According to r2SCAN+rVV10, polar orthorhombic (Pca21) ZrO2 with Sr on 3.12% of the cation sites and Nb on 6.25% of the cation sites (stress-free, one quasi-random Zr29Nb2SrO64 cell) has a mass density ρ of 6.010 g/cm³ and an effective polar phonon frequency of 298 cm⁻¹.

At the GGA-PBEsol level, randomly distributed Mo_W substitutional defects in W (space group Im-3m, cubic) (6.0 per 100 lattice sites) shows a ρ_calc of 19.1 g/cm³ and a ΔV/V0 vs. the defect-free crystal with equal site count (uncertainty ≥ 0.5 percentage points) of -0.2 %.

At the rev-vdW-DF2 level, solid Lu(C9H15O2)3(phen) (C9H15O2 has SMILES CC(C)C(=O)C=C([O-])C(C)C) (molecular crystal, space group P21/c, 4 formula units per primitive cell, hypothetical packing copied from the Dy analogue) shows a ρ_calc of 1.453 g/cm³ and a lattice parameter (unique axis) of 23.758 angstrom.

At the GGA-PBEsol level, chemical (antisite) disorder in Co2Si (space group Pnma, orthorhombic) (long-range order parameter 0.91, where 1 is ordered and 0 random, begun with parallel moments) shows a ρ_calc of 7.83 g/cm³ and a ΔV/V0 vs. the defect-free crystal with equal site count (uncertainty ≥ 0.5 percentage points) of 0.9 %.

At the r2SCAN+rVV10 level, charge-compensated Li-doped tetragonal Hf0.5Zr0.5O2 (P42/nmc) with Li on 6.25% of cation sites and vacancies on 4.69% of O sites (stress-free, one quasi-random Hf15Zr15Li2O61 cell) (remark: the tetragonal cell is distorted, and is tetragonal only on average; nearer to cubic than to tetragonal) shows a mass density ρ of 7.865 g/cm³.

According to GGA-PBEsol, Ru36Si24N40 with an amorphous structure (melt-quenched) (remark: some light atoms bonded to each other; its elements have begun to separate, so it may depend on the cell's size; not fully relaxed; a learned potential made the glass) has a dens. of 6.71 g/cm³.

According to GGA-PBEsol, randomly distributed Ti_Si substitutional defects in TiSi (space group Pnma, orthorhombic) (6.2 per 100 lattice sites, or 12% of the Si sites, begun with parallel moments) (remark: relaxed without spin) has a ρ_calc of 4.38 g/cm³ and a ΔV/V0 vs. the defect-free crystal with equal site count (uncertainty ≥ 0.5 percentage points) of 2.4 %.

At the r2SCAN+rVV10 level, the P21/c monoclinic phase of Hf0.25Zr0.75O2 with Ga dopants at 12.5% of cation sites and charge-neutralizing O vacancies at 3.12% of sites (stress-free, one quasi-random Zr21Hf7Ga4O62 cell) shows a mass density ρ of 6.680 g/cm³ and an effective polar phonon frequency of 345 cm⁻¹.

According to GGA-PBEsol, randomly distributed Zr_Sc substitutional defects in ScAl3 (space group Pm-3m, cubic) (12.0 per 100 lattice sites, or 48% of the Sc sites) has a ρ_calc of 3.64 g/cm³ and a ΔV/V0 vs. the defect-free crystal with equal site count (uncertainty ≥ 0.5 percentage points) of -0.3 %.

At the GGA-PBEsol level, randomly distributed S_Ru substitutional defects in Ru (space group P6_3/mmc, hexagonal) (6.2 per 100 lattice sites) shows a ρ_calc of 12.1 g/cm³ and a ΔV/V0 vs. the defect-free crystal with equal site count (uncertainty ≥ 0.5 percentage points) of 0.6 %.

According to r2SCAN+rVV10, monoclinic (P21/c) ZrO2 with Mg on 6.25% of the cation sites and Ta on 12.5% of the cation sites (stress-free, one quasi-random Zr26Ta4Mg2O64 cell) has a mass density ρ of 6.282 g/cm³ and an effective polar phonon frequency of 344 cm⁻¹.

According to rev-vdW-DF2, solid V(C11H16N)2 (C11H16N has SMILES CN1CCC(c2ccc[cH-]2)CC1) (molecular crystal, space group P-1, 2 formula units per primitive cell) has a ρ_calc of 1.309 g/cm³.

According to r2SCAN+rVV10, wz-ZnO with Sc and compensating vacancies on 12.5% and 6.25% of the cation lattice sites, respectively (stress-free, one quasi-random Zn39Sc6O48 cell) has a mass density ρ of 5.245 g/cm³, an effective polar-mode frequency perpendicular to the c-axis of 406 cm⁻¹ and an effective frequency of polar phonons polarized along c of 335 cm⁻¹.

According to r2SCAN+rVV10, Sr/Ta co-doped tetragonal ZrO2 (P42/nmc) with 6.25% Sr and 12.5% Ta on the cation sites (stress-free, one quasi-random Zr26Ta4Sr2O64 cell) (remark: the tetragonal cell is distorted, and is tetragonal only on average; the atoms moved further after the cell was relaxed, which leaves some stress) has a mass density ρ of 6.451 g/cm³ and an effective polar phonon frequency of 234 cm⁻¹.

According to GGA-PBEsol, randomly distributed Zr vacancies in Al3Zr4 (space group P6/mmm, hexagonal) (6.2 per 100 lattice sites, or 11% of the Zr sites, begun with parallel moments) (remark: many defects may have changed form on relaxing; relaxed without spin) has a ρ_calc of 5.14 g/cm³ and a ΔV/V0 vs. the defect-free crystal with equal site count (uncertainty ≥ 0.5 percentage points) of -2.6 %.

At the r²SCAN level, amorphous Ti47N33O20 (remark: not checked against measurements; a learned potential made the glass) shows a density of 4.66 g/cm³ and a rough bulk modulus of 180 GPa.

According to rev-vdW-DF2, solid Zn(tmeda)(C4H9)2 (C4H9 has SMILES C[CH-]CC) (molecular crystal, space group C2/c, 2 formula units per primitive cell) has a ρ_calc of 1.203 g/cm³ and a lattice parameter (unique axis) of 9.069 angstrom.

According to r2SCAN+rVV10, polar orthorhombic (Pca21) HfO2 with Y on 6.25% of the cation sites, Ce on 3.12% of the cation sites and compensating vacancies on 1.56% of the O sites (stress-free, one quasi-random Hf29Y2CeO63 cell) has a mass density ρ of 10.017 g/cm³ and an effective polar phonon frequency of 301 cm⁻¹.

According to r2SCAN+rVV10, tetragonal P42/nmc HfO2 with Y substituting 3.12% of the cation sites and F substituting 1.56% of the anion sites (stress-free, one quasi-random Hf31YO63F cell) has a mass density ρ of 10.400 g/cm³ and an effective polar phonon frequency of 110 cm⁻¹.

At the r2SCAN+rVV10 level, Hf0.25Zr0.75O2:Ti (Pca2₁, Ti on 3.12% of cation sites) (stress-free, one quasi-random Zr24Hf7TiO64 cell) shows a mass density ρ of 6.972 g/cm³ and an effective polar phonon frequency of 302 cm⁻¹.

At the GGA-PBEsol level, randomly distributed Ir_Ta substitutional defects in Ta (space group Im-3m, cubic) (3.0 per 100 lattice sites) shows a ρ_calc of 17.3 g/cm³ and a ΔV/V0 vs. the defect-free crystal with equal site count (uncertainty ≥ 0.5 percentage points) of -0.9 %.

According to GGA-PBEsol, randomly placed Ag atoms on Cu sites in Cu (space group Fm-3m) (25.0 per 100 lattice sites) has a ρ_calc of 9.75 g/cm³ and a ΔV/V0 vs. the defect-free crystal with equal site count (uncertainty ≥ 0.5 percentage points) of 12.8 %.

At the rev-vdW-DF2 level, solid Mn(C13H9)(CO)3 (C13H9 has SMILES c1ccc2c(c1)cc1cccc[c-]12) (molecular crystal, space group P212121, 8 formula units per primitive cell) shows a ρ_calc of 1.567 g/cm³, a lattice constant along the shortest cell axis of 8.626 angstrom, a median(a, b, c) of 10.128 angstrom and a longest unit-cell edge of 29.516 angstrom.

At the r2SCAN+rVV10 level, HfO2 in the monoclinic P21/c phase with cation-site fractions of 3.12% Al and 3.12% Y and a compensating O-site vacancy fraction of 1.56% (stress-free, one quasi-random Hf30AlYO63 cell) shows a mass density ρ of 9.828 g/cm³ and an effective polar phonon frequency of 341 cm⁻¹.